{"compound": "amorphous InGaZnO4 with 6.9 OH per nm²", "system": "surface Zn atom (bonded to 3 O, and to F of the adsorbate; 1.4 Å below the adsorbate-free surface's top heavy atom) beside reacted NF3 (split into FNO (with O from the slab, with no bond to the surface), F (on Ga and Zn) and F (on Ga)), coverage 0.86 per nm²", "method": "r²SCAN+rVV10", "remark": "one small patch, and a learned potential made the glass; the surface is metastable, as it has a lower form; other products may be lower", "shortest Zn–O bond length [angstrom]": 1.96, "d_max(Zn–O) [angstrom]": 2.00, "distance from surface Zn to the bonded F atom of the adsorbate [angstrom]": 1.91}